NbSrNO2 (P4mm), strained +1.5% in shear between [100] and [001] / PET-OMAD-S (machine-learned potential) / energy relative to the unstrained cell: 0.742 meV/atom / shear stress: 1.070 GPa
InScS2 (P63/mmc), (0001) biaxial strain, ε = -4.5% / PBEsol / energy relative to the unstrained cell: 33.54 meV/atom / mean in-plane stress, positive in tension: -5.953 GPa